Computed values

## ferroelectric orthorhombic hafnium oxide, complex formed by substitutional Mg on the Hf site and the H interstitial, charge 0, spin 1/2, about C1 symmetry, nucleus: O with 3 Hf at 2.05 to 2.15 Å, 2.76 Å from the atom with the most spin
HSE06 results
remark: this charge is never the stable one; the electron may be partly the host's own
isotropic ¹⁷O hyperfine coupling a: -5.63 MHz
axial ¹⁷O hyperfine coupling b (A∥ = a + 2b): -4.45 MHz
quadrupole coupling eQVzz/h of ¹⁷O: 2.32 MHz
field-gradient asymmetry η: 0.68
net spin on the atom (in its Voronoi cell): 0.023 electrons
net s spin on the atom (in its PAW sphere): 0.001 electrons

## β-ZrF4(100), reaction Zr* + F* + H2O(g) → Zr(OH)* + HF(g) at a top Zr atom (originally bonded to 6 F), 1.54 nm² cell
r2SCAN+rVV10 results
remark: not checked against measurements
reaction energy of the ligand's uptake: 0.27 eV

## aqueous [CuF2(H2O)4]⁺, octahedral, triplet
B3LYP-D4/C-PCM with no outer waters results
bond length from Cu to F: 1.872 Å
shortest bond length from Cu to water: 2.016 Å
longest bond length from Cu to water: 2.044 Å

## CoSi (P213), free-standing 3.07 nm thick (100) film, 56 atomic layers, both faces Co/Si-terminated and cut 1.32 Å above the next Co/Si layer, 300 K, current along the more conductive in-plane <100> axis
RPBE on rescaled r2SCAN geometries results
remark: not checked against measurements; functionals differ widely on its moments; very sensitive to the Fermi level
ballistic conductance per width: 5.97 G₀/nm
ballistic conductance per cross-sectional area: 0.148 ×10¹⁵ S/m²
ratio to the bulk's ballistic conductance per area: 1.97
ratio to the bulk's conductivity (at the same constant relaxation time): 1.77
share of the ballistic conductance in the majority spin channel: 67 %

## a-InGaZnO (In:Ga:Zn = 2:1:2), O atom (of a hydroxyl; neighbours Ga at 2.10 Å (which has 5 O), Zn at 2.14 Å (5 O), In at 2.19 Å (6 O); H at 0.971 Å; 0.97 Å from the defect) at interstitial H (charge -1; as a hydroxyl; nearest metals Ga at 2.3 Å, Ga at 2.5 Å, Ga at 2.6 Å, Zn at 2.6 Å and In at 2.6 Å)
LAK on r2SCAN geometries results
remark: such values missed their lab check; a learned potential made the glass; metals trap two of the electrons, and in HSE06 such forms are almost never as stable as charge +1; includes a lasting rearrangement of the glass
quadrupole coupling C_Q of ¹⁷O: -6.30 MHz
field-gradient asymmetry η: 0.45

## α-cristobalite SiO2(101) slab with 4.9 single Si–OH groups per square nanometer of surface, reaction O-Zr(NEtMe)3* + H2S → O-Zr(NEtMe)2(SH)* + HNEtMe (co-reactant's ligand exchange; following O-H* + Zr(NEtMe)4 → O-Zr(NEtMe)3* + HNEtMe; the grafted Zr is bonded to one O and one OH of the surface), A_cell = 1.63 nm²
transition-state theory on rev-vdW-DF2//r2SCAN+rVV10 results
remark: r2SCAN+rVV10 missed its lab check on barriers
log10 of the rate constant of crossing the barrier in s⁻¹ (from an intermediate, 100 °C): 4.4
log10 of the rate constant of crossing the barrier in s⁻¹ (from an intermediate, 200 °C): 5.7
log10 of the rate constant of crossing the barrier in s⁻¹ (from an intermediate, 300 °C): 6.5
log10 of the rate constant of crossing the barrier in s⁻¹ (from an intermediate, 400 °C): 7.0

## amorphous phase of InGaZnO4 (270 K/ps quench), O atom (bonded to 2 In and 2 Zn; 3.87 Å from the defect) at two interstitial H from a split H2 (charge 0; as one H on metal and a hydroxyl; the metals nearest to either H are Zn at 1.7 Å, In at 2.1 Å, Zn at 2.5 Å, Zn at 2.5 Å and In at 2.7 Å)
r²SCAN results
remark: such values missed their lab check; a learned potential made the glass
quadrupole coupling C_Q of ¹⁷O: 3.34 MHz
field-gradient asymmetry η: 0.32

## cubic AlOs (Pm-3m), freestanding 4.03-nm-thick (110)-oriented thin film, 19-layer slab at 300 K, current in the [001] direction
PBEsol + non-self-consistent spin-orbit coupling on rescaled r2SCAN geometries results
remark: not checked against measurements
ballistic conductance per width: 56.0 G₀/nm
ballistic conductance per cross-sectional area: 1.08 ×10¹⁵ S/m²
ratio to the bulk's ballistic conductance per area: 0.890
ratio to the bulk's conductivity (at the same constant relaxation time): 0.728

## Ru(0001), with a quarter layer of O in hcp hollows (2×2), surface Ru atom (bonded to O and 9 Ru, and to Cl of the adsorbate; 1.1 Å below the adsorbate-free surface's top heavy atom; one of 2 alike) beside intact adsorbed WOCl4, coverage 0.99 per nm²
PBEsol ΔSCF on r2SCAN+rVV10 geometries results
remark: its lab check passed, but had no case like this; at best metastable, as a reacted form is lower
core-level Ru 3d5/2 binding energy (from the Fermi level, calibrated to one measured line): 280.14 eV
core-level Ru 3d5/2 binding-energy shift (relative to the substrate's own line): 0.14 eV

## uncovered (110) face of molybdenum, surface Mo atom (bonded to 10 Mo, and to 2 C and Co of the adsorbate; 0.1 Å below the adsorbate-free surface's top heavy atom; one of 2 alike) beside intact adsorbed dicobalt hexacarbonyl tert-butylacetylene, at a coverage of 0.65/nm²
RPBE ΔSCF on r2SCAN+rVV10 geometries results
remark: its lab check passed, but had no case like this; partly dissociated, with a bond stretched by over 18%
core-level Mo 3d5/2 binding energy (from the Fermi level, calibrated to one measured line): 227.41 eV
core-level Mo 3d5/2 binding-energy shift (relative to the substrate's own line): -0.49 eV

## single Pd adatom at an A step (with a square microfacet) of Re(0001)
transition-state theory on PBEsol with r2SCAN+rVV10's prefactor results
remark: the same calculation in r2SCAN+rVV10 missed its lab check on barriers; the prefactor is assumed, and may be tenfold off
rate per path of descending the step by exchange (25 °C): 0.0086 s⁻¹
rate per path of descending the step by exchange (100 °C): 7.0 s⁻¹
rate per path of descending the step by exchange (250 °C): 14000 s⁻¹
rate per path of descending the step by exchange (400 °C): 990000 s⁻¹

## α-AlF3(01-12) at its sixfold site, ligand transfer F* + SiBr4 → Br* + SiFBr3, which hands Br to a top Al atom (originally bonded to 6 F), 1.92 nm² cell
HSE06-D3(BJ)//r2SCAN+rVV10 results
remark: not checked against measurements
adsorption energy before reaction (negative if bound): -0.66 eV
reaction energy (from the separated reactants to the separated products): -0.17 eV
reaction energy (from the separated reactants to the adsorbed products, before desorption): -0.77 eV
desorption energy of the gaseous product: 0.60 eV

## OAc⁻ formation from gaseous ZrCl3(OAc) by electron-induced ion-pair dissociation, leaving ZrCl3⁺
CCSD(T)//ωB97X-D3(BJ) results
remark: not checked against measurements
thermochemical threshold energy at 0 K: 10.07 eV

## two-dimensional TiOCl2 monolayer with the NbOI2-type lattice, fixed-lattice homogeneous switching
HSE06 on r2SCAN+rVV10 geometries results
remark: not checked against measurements; not at this method's own saddle
switching barrier: 171.67 meV per 8-atom cell

## rutile (titanium dioxide), substitutional W on the Ti site, total magnetic moment 0 μB for q = +2 and 1 μB for q = +1
HISS results
remark: depends on the cell's size; from an extrapolated curve; such barriers missed their lab check, and real ones can be far lower
classical capture barrier from the configuration-coordinate curves (electron capture at charge +2): 0.03 eV
Marcus capture barrier (electron capture at charge +2): 0.03 eV

## Co(NH2OH)3(H2O)3²⁺ (aq), octahedral, quartet, ligand bound by 1 O on N and 2 amine N, protonated at O on N ×2 and amine N; ligand, in any protonation state: hydroxylamine
ωB97M-V/SMD//B3LYP-D4 with no outer waters results
Wiberg bond order from Co to the ligand's O on N: 0.23
Wiberg bond order from Co to the ligand's amine N: 0.20
lowest Wiberg bond order from Co to water: 0.13
highest Wiberg bond order from Co to water: 0.15